gas-phase reaction MoO2Cl2 + SiH4 → MoO2HCl + SiH3Cl; transition-state theory on PBE0-D3(BJ) (remark: not checked against measurements); log10 of the rate per molecule in s⁻¹ at a co-reactant partial pressure of 100 Pa and 300 °C: -6.5